Calculated properties

[r2SCAN meta-GGA] tantalum molybdenum nitride TaMoN [P4/nmm], substitutional Sb impurity at the Ta site (Sb(Ta)), 1/8 substitution: lattice constant a = 3.116 Å, lattice constant c = 7.838 Å, mean distance from the doped site to its 5 nearest neighbours = 2.524 Å, change in volume per atom = 2.848 %
[r2SCAN meta-GGA] In2PSb [P1], substitutional Bi impurity at the Sb site (Bi(Sb)) (site 2 of 2), 1/9 substitution: lattice constant a = 6.230 Å, lattice constant b = 7.607 Å, lattice constant c = 8.830 Å, mean distance from the doped site to its 4 nearest neighbours = 2.882 Å, change in volume per atom = 0.450 %
[r2SCAN meta-GGA] Ti-W-Ni compound Ti2WNi [Fm-3m], substitutional Zr impurity at the Ti site (Zr(Ti)), 1/16 substitution: lattice constant a = 6.173 Å, mean distance from the doped site to its 8 nearest neighbours = 2.722 Å, change in volume per atom = 1.327 %
[DFT (PBEsol)] U-Ni-Sn compound UNiSn [F-43m], substitutional Cu impurity at the Ni site (Cu(Ni)), 1/8 substitution: lattice constant a = 6.310 Å, mean distance from the doped site to its 8 nearest neighbours = 2.762 Å, change in volume per atom = 0.670 %
[r2SCAN meta-GGA] lanthanum yttrium oxide La3YO6 [P-6m2], substitutional Cl impurity at the O site (Cl(O)), 1/18 substitution: lattice constant a = 6.323 Å, lattice constant c = 6.455 Å, mean distance from the doped site to its 4 nearest neighbours = 2.899 Å, change in volume per atom = 1.091 %
[r2SCAN meta-GGA] HfSn3S5Se3 [Cm], substitutional I impurity at the Se site (I(Se)) (site 2 of 3), 1/6 substitution: lattice constant a = 12.90 Å, lattice constant b = 7.699 Å, lattice constant c = 7.481 Å, mean distance from the doped site to its 3 nearest neighbours = 3.022 Å, change in volume per atom = 2.308 %
[r2SCAN meta-GGA] Mg2Pb3S5 [C2/m], Ga substituting for Pb (site 1 of 2), 1 in 12: lattice constant a = 6.845 Å, lattice constant b = 3.956 Å, lattice constant c = 16.91 Å, mean distance from the doped site to its 6 nearest neighbours = 2.909 Å, change in volume per atom = -1.087 %
[r2SCAN meta-GGA] CdCN2 [R-3m], Al substituting for Cd, 1 in 8: lattice constant a = 3.515 Å, lattice constant c = 14.38 Å, mean distance from the doped site to its 6 nearest neighbours = 2.043 Å, change in volume per atom = -2.936 %
[r2SCAN meta-GGA] Ba-Pd-Cu-Zn compound Ba4PdCuZn2 [P-6m2]: lattice constant a = 4.544 Å, lattice constant c = 17.02 Å, density = 4.637 g/cm³, mean distance to the nearest neighbour = 3.000 Å, shortest distance between two atoms = 2.624 Å
[r2SCAN meta-GGA] Sr2MgZn [Fm-3m], Li substituting for Mg, 1 in 8: lattice constant a = 8.078 Å, mean distance from the doped site to its 8 nearest neighbours = 3.494 Å, change in volume per atom = -0.174 %
[r2SCAN meta-GGA] hexagonal BaTiO3 [P63/mmc], Sb substituting for Ti (site 1 of 2), 1 in 6: lattice constant a = 5.762 Å, lattice constant c = 14.06 Å, mean distance from the doped site to its 6 nearest neighbours = 1.995 Å, change in volume per atom = 2.002 %
[r2SCAN meta-GGA] lacunar spinel V4AlS8 [F-43m], substitutional Se impurity at the S site (Se(S)) (4-fold site), 1/16 substitution: lattice constant a = 9.744 Å, mean distance from the doped site to its 4 nearest neighbours = 2.552 Å, change in volume per atom = 3.481 %